r2SCAN+rVV10 with HSE06 band edges gives SiC (110) (F4̄3m) deposited on LaYO₃ (001) (Pnma) a hole barrier from SiC into LaYO₃ of 1.87 eV and an electron barrier from LaYO₃ into SiC of -2.26 eV. r2SCAN+rVV10 predicts that a film of Ag (111) (Fm3̄m) on CaO (100) (Fm3̄m) has a shortest film–substrate distance of 2.61 Å and an interfacial dipole of 1.66 eV. r2SCAN+rVV10 with HSE06 band edges gives SnO₂ (100) (P4₂/mnm) deposited on AgAlO₂ (112̄0) (P6₃/mmc) a hole barrier from SnO₂ into AgAlO₂ of -2.23 eV and an electron barrier from AgAlO₂ into SnO₂ of -2.25 eV. r2SCAN+rVV10 gives a film of Co (0001) (P6₃/mmc) on GaN (0001)A (P6₃mc) (remark: this method failed a lab check: work of separation) a work of interfacial separation of 3.18 J/m2. r2SCAN predicts that NiSi₂/Si (111) has an interfacial energy of 0.350 J/m2. HSE06 gives ordered Hg₀.₅Cd₀.₅S (Pna2₁) a calculated energy gap of 1.32 eV. r2SCAN+rVV10 predicts that Pbcn FeAl3Si2(110) on Cmc21 Si2N2O(010) (remark: this method failed a lab check: work of separation) has a work of interfacial separation of 2.70 J/m2. r2SCAN+rVV10 with HSE06 band edges gives ZnS (110) (F4̄3m) deposited on Ca₂GeO₄ (010) (Pnma) a hole barrier from ZnS into Ca₂GeO₄ of 1.80 eV and an electron barrier from Ca₂GeO₄ into ZnS of -0.247 eV. r2SCAN+rVV10 predicts that a film of Ag (100) (Fm3̄m) on Y₂SiO₅ (101̄) (C2/c) has a shortest film–substrate distance of 2.29 Å and an interfacial dipole of 0.0529 eV. r2SCAN+rVV10 with HSE06 band edges gives SrBi₂O₄ (100) (C2/m) deposited on SrS₂ (112) (I4/mcm) a hole barrier from SrBi₂O₄ into SrS₂ of -1.59 eV and an electron barrier from SrS₂ into SrBi₂O₄ of -0.428 eV. r2SCAN+rVV10 gives a film of CdF₂ (110) (Fm3̄m) on ZnS (110) (F4̄3m) a work of interfacial separation of 1.18 J/m2, a shortest film–substrate distance of 2.01 Å and an interfacial dipole of -0.998 eV. HSE06 predicts that SrLa5Ga5HfO18 (P3) has a calculated energy gap of 5.71 eV. r2SCAN+rVV10 with HSE06 band edges gives Fm-3m LiF(100) on Pm-3m TlCl(100) a hole barrier from LiF into TlCl of -4.29 eV and an electron barrier from TlCl into LiF of 5.29 eV. HSE06 + spin-orbit coupling gives In0.375Ga0.625As/AlP on GaAs(001) an electron barrier from In₀.₃₇₅Ga₀.₆₂₅As into AlP of 0.00902 eV, a hole barrier from In₀.₃₇₅Ga₀.₆₂₅As into AlP of 1.05 eV, a calculated band gap of In₀.₃₇₅Ga₀.₆₂₅As of 0.823 eV and a calculated band gap of AlP of 1.89 eV. r2SCAN+rVV10 gives monolayer WSi₂N₄ in contact with Cu (111) a W_ad (unrelaxed) of 0.429 J/m2, an out-of-plane spacing between the 2D layer and the electrode of 3.20 Å, a contact work function of 4.95 eV and a vacuum level shift on adding the 2D layer of -0.842 eV. r2SCAN+rVV10 with HSE06 band edges gives Fm-3m BaF2(110) on F-43m BN(110) a hole barrier from BaF₂ into BN of -2.87 eV and an electron barrier from BN into BaF₂ of 0.169 eV.